TaGaSeCl4 [C2], -2% uniaxial strain along [100]
functional: M05-2X
calculated band gap: 4.8 eV

Mg2HgCd3S3Te3 [P31m, trigonal]
functional: DFT-HSE06
calculated band gap: 1.2 eV

ordered MgS0.25Se0.75 [Pm-3m, cubic], uniaxial strain ∥ [001]: -1.5%
functional: DD-r2SCANH
calculated band gap: 3.4 eV

CsAgAlF6 [C2, monoclinic], at the lattice parameters of RbAgAlF6
functional: DFT-HSE06
calculated band gap: 0.0 eV

SnGe4Se6 [C2/m, monoclinic]
functional: GAM
calculated band gap: 0.2 eV

Ga4P3N [P63mc, hexagonal]
functional: GW (G₀W₀@r2SCAN)
calculated band gap: 1.3 eV

IrAg7 [Fm-3m, cubic], (001)-plane biaxial strain: +3%
functional: DFT-HSE06
calculated band gap: 0.0 eV

Ag2AlBTe2Se2 [C2, monoclinic]
functional: TASK
calculated band gap: 2.2 eV

TiVMoRu [F-43m, cubic]
functional: M06-SX
calculated band gap: 0.0 eV

K2YbCl4 [I4/mmm, tetragonal]
functional: DFT-HSE06
calculated band gap: 2.5 eV

Ti2NbPd [Cmmm, orthorhombic]
functional: DFT-HSE06
calculated band gap: 0.0 eV

SrTaF7 [P21/m, monoclinic]
functional: DFT-HSE06
calculated band gap: 7.8 eV

Ce2N2S [P-3m1, trigonal]
functional: DD-RSH-CAM
calculated band gap: 2.4 eV

GaAlBSbP2 [C2, monoclinic]
functional: evGW@r2SCAN
calculated band gap: 1.0 eV

NaNiO2 [P21/c], +4.5% shear strain between [100] and [010]
functional: PBEsol+DMFT
calculated band gap: 0.3 eV

PdCuO2 [R-3m]
functional: DFT-r2SCAN
calculated band gap: 0.0 eV

KNO2 [Cm, monoclinic]
functional: MS-B86bl
calculated band gap: 3.0 eV

delafossite LaCuO2 [R-3m], -1.2% biaxial strain in the (0001) plane
functional: DFT-HSE06
calculated band gap: 3.9 eV

HfSeH2 [R-3m, rhombohedral], (0001)-plane biaxial strain: -3%
functional: rev-vdW-DF2
calculated band gap: 0.4 eV

Pb3Sc4O9 [R-3]
functional: EV93
calculated band gap: 2.7 eV

HfSi2O6 [Cm, monoclinic]
functional: DFT (LDA)
calculated band gap: 2.7 eV

Li2NaInCl6 [R3, rhombohedral], -2.4% equibiaxial strain in (10-10), other strain components zero
functional: CAM-B3LYP
calculated band gap: 8.2 eV

MgZn3S2Se2 [Fmm2], on the lattice of MgCd3S2Se2
functional: DFT-r2SCAN
calculated band gap: 1.7 eV

Sr2HfS4 [Pbam, orthorhombic]
functional: DFT-PBEsol
calculated band gap: 1.3 eV

Sc2LiCuO4 [R-3m], 1 + 1 superlattice
functional: DFT (LDA)
calculated band gap: 2.5 eV

Mn2AlSi [I4mm, tetragonal]
functional: DFT-HSE06
calculated band gap: 0.0 eV

CuPbAsO4 [P-1]
functional: DFT-HSE06
calculated band gap: 3.3 eV

Ga5P4Sb [Imm2]
functional: DFT-HSE06
calculated band gap: 1.4 eV

Sr2CuPdCl8 [Fmmm, orthorhombic]
functional: LDA+U
remark: not the ground state
calculated band gap: 0.2 eV

Hg6SSe5 [P3m1, trigonal], at the lattice parameters of Cd6SSe5
functional: DFT-HSE06
calculated band gap: 0.0 eV

Ag2TeI4 [I4/m, tetragonal], (100)-plane biaxial strain: -1.6%
functional: DFT-r2SCAN
calculated band gap: 1.7 eV

In3NAsSb [P3m1, trigonal]
functional: HSE12
calculated band gap: 0.0 eV